Calculated properties

At the PBE+D3(BJ) level, froodite (Bi$_{2}$Pd) (starting from the P$\bar{1}$ structure) shows an enthalpy of formation of -0.25 eV per atom. At the PBEsol level, GeBi$_{3}$SbSe$_{7}$ (P3m1) (remark: doubtful: it includes the strain energy of another functional's geometry) shows an enthalpy of formation of -0.32 eV per atom. At the r2SCAN level, B1 YN (remark: doubtful: it includes the strain energy of another functional's geometry) shows an enthalpy of formation of -1.98 eV per atom. Experimentally, YN (Fm-3m) has a formation enthalpy of -71.5 kcal/mol (fcc, 298 K). According to PBE, TiTaSi$_{4}$ (Amm2) (remark: doubtful: it includes the strain energy of another functional's geometry) has an enthalpy of formation of -0.43 eV per atom. According to r2SCAN, ScGe$_{2}$SbS$_{5}$ (P3m1) (remark: doubtful: it includes the strain energy of another functional's geometry) has an enthalpy of formation of -0.72 eV per atom. According to PBE, ordered CdS$_{0.5}$Se$_{0.5}$ (P4/mmm) has an enthalpy of formation of -0.47 eV per atom. At the LDA level, Cu2NF (P-4m2) (remark: doubtful: it includes the strain energy of another functional's geometry) shows an enthalpy of formation of -0.34 eV per atom. According to WC, In$_{2}$Au$_{3}$Sn$_{2}$ (C2/m) (remark: doubtful: it includes the strain energy of another functional's geometry) has an enthalpy of formation of -0.14 eV per atom.